According to r2SCAN+rVV10, monoclinic ScVWO7 in P21/c has a calculated density of 5.21 g cm⁻³, a formation energy ΔEcp relative to the most competing phases of 34 meV atom⁻¹ and a cohesive energy of 6.56 eV atom⁻¹.
According to r2SCAN, TiTe in P4/nmm has a calculated density of 6.20 g cm⁻³, a formation energy ΔEcp relative to the most competing phases of 51 meV atom⁻¹, a cohesive energy of 4.25 eV atom⁻¹ and a density of states at the Fermi level of 0.52 per eV per atom.
At the r2SCAN level, monoclinic HfMo2O6 in P21 shows a calculated density of 7.45 g cm⁻³, a formation energy ΔEcp relative to the most competing phases of 82 meV atom⁻¹, a cohesive energy of 6.44 eV atom⁻¹ and a density of states at the Fermi level of 0.07 per eV per atom.
According to r2SCAN, Li2Ti2VN5 in Cm has a calculated density of 4.17 g cm⁻³ and a formation energy ΔEcp relative to the most competing phases of 41 meV atom⁻¹.
At the r2SCAN level, orthorhombic Ba3YInSb4 in P212121 shows a calculated density of 5.21 g cm⁻³, a formation energy ΔEcp relative to the most competing phases of 67 meV atom⁻¹ and a cohesive energy of 3.66 eV atom⁻¹.
At the r2SCAN level, orthorhombic W2CrCu3 in Pma2 shows a calculated density of 12.57 g cm⁻³, a formation energy ΔEcp relative to the most competing phases of 90 meV atom⁻¹, a cohesive energy of 5.09 eV atom⁻¹ and a density of states at the Fermi level of 0.30 per eV per atom.
At the r2SCAN level, orthorhombic Sr5C2Te in Pmm2 shows a calculated density of 3.23 g cm⁻³, a formation energy ΔEcp relative to the most competing phases of 56 meV atom⁻¹, a cohesive energy of 3.84 eV atom⁻¹ and a density of states at the Fermi level of 0.47 per eV per atom.
According to r2SCAN+rVV10, monoclinic MnSc2HfSe6 in P2/c has a calculated density of 5.60 g cm⁻³, a formation energy ΔEcp relative to the most competing phases of 19 meV atom⁻¹ and a cohesive energy of 5.10 eV atom⁻¹.
At the r2SCAN level, hexagonal RuAl2Si in P63/mmc shows a calculated density of 5.19 g cm⁻³, a formation energy ΔEcp relative to the most competing phases of 71 meV atom⁻¹, a cohesive energy of 5.04 eV atom⁻¹ and a density of states at the Fermi level of 0.46 per eV per atom.
At the r2SCAN level, monoclinic Li3YMn2Zr2N6 in Cm shows a calculated density of 5.05 g cm⁻³, a formation energy ΔEcp relative to the most competing phases of 93 meV atom⁻¹ and a cohesive energy of 5.15 eV atom⁻¹.
According to r2SCAN, rhombohedral Cu3Sc5S4 in R-3m has a calculated density of 4.36 g cm⁻³, a formation energy ΔEcp relative to the most competing phases of 132 meV atom⁻¹, a cohesive energy of 5.00 eV atom⁻¹ and a density of states at the Fermi level of 0.45 per eV per atom.
According to r2SCAN, rhombohedral PtGaAl in R-3m has a calculated density of 9.37 g cm⁻³, a formation energy ΔEcp relative to the most competing phases of 14 meV atom⁻¹, a cohesive energy of 4.83 eV atom⁻¹ and a density of states at the Fermi level of 0.36 per eV per atom.